Calculated properties

* F-terminated Ge(100)-(2×1) (one F per dimer atom), etch step (*Ge)GeF3 + H2O(g) → *GeH + GeF3(OH)(g) (H2O breaking the last Ge-Ge back bond; once the site has reacted with 2 F2), simulation cell of 1.28 nm²: RPBE//r2SCAN+rVV10 (remark: r2SCAN+rVV10 missed its lab check on barriers; a barrierless path may exist; a higher saddle may lie on the way; other bonds change too; the saddle covers only a later part of the step) intrinsic activation barrier (referenced to the adsorbed reactants) 0.83 eV, transition-state energy relative to the separated reactants 0.46 eV
* silylated a-SiO<sub>2</sub> (OSiMe3: 2.1 nm⁻², OH: 2.1 nm⁻²), etch step (*O)3Si(OH) + HF(g) + HF(g) → (*O)3SiF + HF(g) + H2O(g) (HF replacing OH, with a second HF as the proton's relay), Si center with Si-O distances of 1.60, 1.61, 1.62 and 1.65 Å before reaction, 1.62 Å bond cleaved, 1.45 nm² simulation cell: HSE06-D3(BJ)//r2SCAN+rVV10 with a CCSD(T) cluster correction (remark: r2SCAN+rVV10 missed its lab check on barriers; one patch of a glass that a learned potential made; one site of one small amorphous model) intrinsic activation barrier (referenced to the adsorbed reactants) 1.00 eV, transition-state energy relative to the separated reactants 0.06 eV, ΔE‡_rev (adsorbed products → TS) 0.92 eV, overall activation energy (maximum energy rise from any state to any later state, desorption included) 1.00 eV
* H-terminated Si(110) (one H per surface Si atom), etch step Br2(g) → Br (held as an anion, near the surface but with no covalent bond to it) + Br (on the site's own Si and its neighbour Si), with the surface's Si-Si (the named bond) parted (the first reaction of Br2 near the Si-Si chain bond of (*Si)(*SiH)SiBr2; once the site has reacted with 1 HBr), simulation cell of 1.25 nm²: rev-vdW-DF2//r2SCAN+rVV10 (remark: r2SCAN+rVV10 missed its lab check on barriers; another bond may react more easily) intrinsic activation barrier (referenced to the adsorbed reactants) 0.47 eV, transition-state energy relative to the separated reactants 0.03 eV, backward activation energy E<sub>a</sub>,b 0.22 eV, ΔE‡_overall (maximum of E<sub>j</sub> − E<sub>i</sub> with state j after state i) 0.47 eV
* β-phase Si<sub>3</sub>N<sub>4</sub>(0001) with mixed surface termination, 6.0 NH<sub>2</sub> plus 6.0 NH per nm², etch step (*N)2(*NH)SiF + HF(g) → (*N)2SiF2···*NH2 (HF adding across the Si-N back bond (to *NH), with a neighbouring group of the surface as the proton's relay), surface area of 1.50 nm² per cell: r2SCAN+rVV10 (remark: this method missed its lab check on barriers; a higher saddle may lie on the way; other bonds change too) ΔE‡ relative to the adsorbed state 1.33 eV, transition-state energy relative to the separated reactants 0.51 eV
* bare (-111) surface of monoclinic HfO<sub>2</sub>, reaction MgCp2 → Mg(C5H5)* + C5H5* (dissociative adsorption), in-plane supercell area of 1.31 nm²: HSE06-D3(BJ)//r2SCAN+rVV10 (remark: r2SCAN+rVV10 missed its lab check on barriers; a lower path may exist) transition-state energy above the adsorbed reactants 0.27 eV, transition-state energy relative to the separated reactants -0.87 eV, barrier ΔE‡ to the back reaction 1.41 eV, largest energy rise from any state to any later state along the reaction coordinate 0.27 eV
* a-InGaZnO<sub>4</sub>, reaction Zn-O + H2S → Zn-SH + H-O of one molecule with one Zn-O bond, at the bond with the most stable TS found: r2SCAN+rVV10 (remark: barely checked against measurements; a learned potential made the glass; probably about 0.2 eV too low, to judge by coupled cluster on molecules; the search is unsure in glasses with a metal; the molecule may have easier ways to react; the attacked bond doesn't fully break; includes the molecule's move from another atom, where it may react more easily) E<sub>act</sub> with respect to the molecule's most favorable state next to the bond 0.19 eV
* α-Al<sub>2</sub>O<sub>3</sub>(0001), hydroxylated, 15.3 bridging OH groups/nm², reaction O-AlEt2* + H2O2 → O-AlEt(OEt)* + H2O (oxidant's insertion; following O-H* + AlEt3 → O-AlEt2* + C2H6; the grafted Al is bonded to one O and one OH of the surface), A = 1.37 nm² per surface cell: ωB97M-V//r2SCAN+rVV10 (remark: not checked against measurements) transition-state energy relative to the adsorbed state 0.76 eV, transition-state energy relative to the separated reactants -0.02 eV, ΔE‡_rev (adsorbed products) 4.91 eV, overall activation energy, largest rise from any state to a later one, with desorption included 0.76 eV
* hydroxylated anatase-phase TiO<sub>2</sub> (001), terminal OH site density 4.7 per nm², reaction O-H* + TiCp(OMe)3 → O-Ti(C5H5)(OMe)2* + MeOH (first ligand exchange), A = 1.28 nm² per surface cell: ωB97M-V//r2SCAN+rVV10 (remark: r2SCAN+rVV10 missed its lab check on barriers; a higher saddle may lie on the way; a lower path may exist) transition-state energy relative to the adsorbed state 0.82 eV, transition-state energy relative to the separated reactants -0.64 eV, ΔE‡_rev (adsorbed products) 0.37 eV, overall activation energy, largest rise from any state to a later one, with desorption included 0.87 eV
* Si<sub>0.5</sub>Ge<sub>0.5</sub>(100)-2×1 with one H saturating the dangling bond of each dimer atom, etch step (*Ge)2(*SiH)Ge• + COF2(g) → (*Ge)2(*SiH)GeF + COF(g) (the dangling bond taking F from COF2), simulation cell of 1.22 nm²: RPBE//r2SCAN+rVV10 (remark: r2SCAN+rVV10 missed its lab check on barriers; one random arrangement of the alloy; semilocal DFT tends to lower or remove radicals' barriers) intrinsic activation barrier (referenced to the adsorbed reactants) 1.16 eV, transition-state energy relative to the separated reactants 1.34 eV, ΔE‡_rev (adsorbed products → TS) 0.70 eV, overall activation energy (maximum energy rise from any state to any later state, desorption included) 1.34 eV
* hydrogen-covered InN(000-1), reaction H* + H* → H2(g) (recombinative desorption) at two neighbouring top atoms (N-H and N-H), three-quarters of the surface atoms H-terminated, A = 1.30 nm² per cell: rev-vdW-DF2//r2SCAN+rVV10 (remark: r2SCAN+rVV10 missed its lab check on barriers; a spin crossing wasn't calculated) activation energy 4.82 eV